At the GGA-PBE level, orthorhombic HfTa2Nb2C5 in Imm2, no. 44 shows a lattice constant a of 3.193 Å, a lattice constant b of 4.500 Å, a lattice constant c of 15.96 Å, a density of 11.39 g/cm³, a mean distance to the nearest neighbour of 2.242 Å and a mean distance from Ta to its 6 nearest neighbours of 2.247 Å. According to r2SCAN meta-GGA, Sb substituting for Se (site 3 of 4) in HfTiSe4 in Pc (1 in 16) has a lattice constant a of 6.398 Å, a lattice constant b of 6.458 Å, a lattice constant c of 6.641 Å, a mean distance from the doped site to its 3 nearest neighbours of 2.787 Å and a change in volume per atom of 1.292 %. At the r2SCAN meta-GGA level, hexagonal IrRhPt6 in P-6m2, no. 187 shows a lattice constant a of 5.464 Å and a lattice constant c of 4.658 Å. According to GGA-PBE, monoclinic AlB3N4 in Cm, no. 8 has a lattice constant a of 10.07 Å, a lattice constant b of 2.690 Å, a lattice constant c of 9.463 Å and a β of the conventional cell of 118.3 °. At the GGA-PBEsol level, rhombohedral ordered PbS0.5Se0.5 in R-3m, no. 166 shows a lattice constant a of 4.245 Å, a lattice constant c of 20.79 Å, a density of 8.069 g/cm³, a mean distance to the nearest neighbour of 2.982 Å and a shortest distance between two atoms of 2.962 Å. According to GGA-PBEsol, Sc_{Hf} in tetragonal ordered Hf0.5Zr0.5Al3 in I4mm, no. 107 (11.1% Sc) has a lattice constant a of 3.981 Å, a lattice constant c of 17.11 Å, a mean distance from the doped site to its 12 nearest neighbours of 2.881 Å and a change in volume per atom of 0.123 %. At the GGA-PBEsol level, I_{Te} (site 1 of 3) in a sheet of ordered Sb2S1.5Te1.5 (1 in 6) shows a lattice constant a of 4.009 Å, a lattice constant b of 7.209 Å, a height between the outermost atoms of 7.317 Å, a mean distance from the doped site to its 6 nearest neighbours of 3.222 Å and a change in area per atom of 2.525 %. At the GGA-PBE level, hexagonal AuCuSn2 in P-6m2, no. 187 shows a lattice constant a of 4.310 Å, a lattice constant c of 10.70 Å, a density of 9.609 g/cm³, a mean distance to the nearest neighbour of 2.683 Å and a shortest distance between two atoms of 2.471 Å. According to GGA-PBEsol, C_{N} (next to 2 Al and 2 Ga) in orthorhombic ordered Ga0.2Al0.8N in Imm2, no. 44 (20% C) has a lattice constant a of 3.078 Å, a lattice constant b of 15.80 Å, a lattice constant c of 4.507 Å, a mean distance from the doped site to its 4 nearest neighbours of 1.997 Å and a change in volume per atom of 2.837 %. According to GGA-PBEsol, B1 rubidium chloride has a lattice constant a of 6.543 Å, a density of 2.867 g/cm³, a mean distance to the nearest neighbour of 3.272 Å and a mean distance from Rb to its 6 nearest neighbours of 3.272 Å. As measured, it has a = 6.58 Å (rock-salt, 298 K) and a density of 2.76 g/cm³ (NaCl type). According to r2SCAN meta-GGA, Bi_{Ca} in NaCl-type calcium selenide (1 in 16) has a lattice constant a of 5.961 Å, a mean distance from the doped site to its 6 nearest neighbours of 3.030 Å and a change in volume per atom of 0.901 %. At the GGA-PBE level, Co_{Ni} in orthorhombic FeNiB2 in Amm2, no. 38 (1 in 6) shows a lattice constant a of 3.001 Å, a lattice constant b of 2.900 Å, a lattice constant c of 7.332 Å, a mean distance from the doped site to its 7 nearest neighbours of 2.113 Å and a change in volume per atom of -0.471 %. At the GGA-PBE level, Zn_{Al} in tetragonal TaRu2Al in P4/mmm, no. 123 (1 in 8) shows a lattice constant a of 3.123 Å, a lattice constant c of 6.081 Å, a mean distance from the doped site to its 8 nearest neighbours of 2.690 Å and a change in volume per atom of 0.153 %. At the r2SCAN meta-GGA level, Mn substituting for Ni in NiCu2 in Fm-3m (1 in 8) shows a lattice constant a of 5.449 Å, a mean distance from the doped site to its 8 nearest neighbours of 2.466 Å and a change in volume per atom of 2.162 %. At the GGA-PBEsol level, orthorhombic Zr4CN in Cmmm, no. 65 shows a lattice constant a of 7.637 Å, a lattice constant b of 7.661 Å, a lattice constant c of 3.323 Å, a density of 6.678 g/cm³, a mean distance to the nearest neighbour of 2.266 Å and a shortest distance between two atoms of 2.261 Å. At the rev-vdW-DF2 level, Al_{Sn} (site 1 of 3) in tetragonal CuSn3O4 in P4mm, no. 99 (1 in 12) shows a lattice constant a of 3.855 Å, a lattice constant c of 9.006 Å, a mean distance from the doped site to its 4 nearest neighbours of 1.835 Å and a change in volume per atom of 0.471 %.